Calculated properties

wurtzite AlN (space group P63mc), Co on Al's site, charge -1, 3 unpaired electrons
functional: r2SCAN
Co-N bond length (3 nearest N atoms): 2.01 Å
Co–N bond-stretching force constant (3 nearest N neighbours): 6.0 eV/Å²
Co–N distance (4th nearest N atom): 2.02 Å
Co–N stretching force constant for the 4th nearest N atom: 5.2 eV/Å²